bare amorphous InGaZnO4, Cl atom (bonded to 2 Zn of the surface) of reacted SiMe3Cl (split into C3H9Si (on O) and Cl (on Zn)), coverage 0.86 per nm²; HSE06 ΔSCF on r2SCAN+rVV10 geometries (remark: not checked against measurements; one small patch, and a learned potential made the glass; other products may be lower); Cl 2p3/2 XPS chemical shift from Cl bound to Si in gas-phase chlorotrimethylsilane (TMSCl): -0.60 eV
amorphous SiO2 with 4.1×10¹⁴ OH/cm², reaction O-H* + AlMe2(OiPr) → O-AlMe2* + iPrOH (AlMe2(OiPr) = isopropoxodimethylaluminium) at a full inhibitor layer of (dimethylamino)trimethylsilane (bound by SiMe3(NMe2) + H* → SiC3H9* + C2H7N; 2.8 per nm²), less one molecule per cell,, 1.45 nm² slab cell, gas phase at 10 Pa; transition-state theory on ωB97M-V//r2SCAN+rVV10 (remark: not checked against measurements; one patch of a glass that a learned potential made; the slab has a lower form; with estimated vibrations); E_a for desorption of the gaseous product (Arrhenius, 250 °C): 0.61 eV; log10 k_des (k_des in s⁻¹) for the gaseous product at 250 °C: 11.1